First-principles data

According to DFT-PBEsol, a two-dimensional crystal of ZrTiSeS3O2 (under an in-plane biaxial strain of +2%) has a hole mass (harmonic mean over directions) of 0.344 m_e, an energy relative to the unstrained cell of 5.874 meV/atom and a mean in-plane stress, positive in tension of 2.384 N/m.

According to r²SCAN+rVV10, wurtzite MgTe (P63mc) (ε = +3% along [1-100], all other strain components zero) has a hole mass (harmonic mean over directions) of 0.504 m_e, an energy relative to the unstrained cell of 5.231 meV/atom and a uniaxial stress, positive in tension of 1.669 GPa.

According to DFT-PBE, RbLaHf2O6 (P4/mmm) (remark: doubtful) has a hole mass (harmonic mean over directions) of 1.676 m_e.

At the revTPSS level, Al2PAs (R3m) shows a hole mass (harmonic mean over directions) of 0.299 m_e.

At the DFT-r2SCAN level, ScGa3O6 (Cm) (+1% equibiaxial strain in (001)) (remark: doubtful) shows a hole mass (harmonic mean over directions) of 1.336 m_e.

At the DFT (LDA) level, K2TaSbO6 (P4/mmm) (remark: doubtful: the gap is so narrow that the bands may be inverted) shows a hole mass (harmonic mean over directions) of 1.264 m_e.

At the rev-vdW-DF2 level, a two-dimensional crystal of SnGeSe2 shows a hole mass (harmonic mean over directions) of 0.291 m_e.

According to PBE+D4, Cs2CaH2Cl2 (P4/mmm) (remark: doubtful) has a hole mass (harmonic mean over directions) of 4.968 m_e.

According to DFT-PBEsol, 4H-GeC (-2% equibiaxial strain in (0001)) has a hole mass (harmonic mean over directions) of 0.469 m_e, an energy relative to the unstrained cell of 15.81 meV/atom and a mean in-plane stress, positive in tension of -10.76 GPa.

According to DFT-PBE, LiZn2InSe4 (I-42m) has a hole mass (harmonic mean over directions) of 0.331 m_e.

At the vdW-DF2 level, SrCaTi2O6 (I-42m) (+1.5% shear strain between [100] and [001]) (remark: doubtful) shows a hole mass (harmonic mean over directions) of 2.296 m_e.

According to optB88-vdW, Zr2S3Se (P3m1) (same cell size and shape as Sn2S3Se) has a hole mass (harmonic mean over directions) of 0.321 m_e.